Simulation summary

- amorphous InGaZnO4, O atom (bonded to 3 In and 1 Ga; 3.86 Å from the defect) at interstitial H (charge +1; as a hydroxyl; nearest metals Ga at 2.5 Å, In at 2.7 Å, In at 2.8 Å, Ga at 3.1 Å and In at 3.1 Å): HSE06 on r2SCAN geometries (remark: such values missed their lab check; a learned potential made the glass) quadrupole coupling C_Q of ¹⁷O 1.83 MHz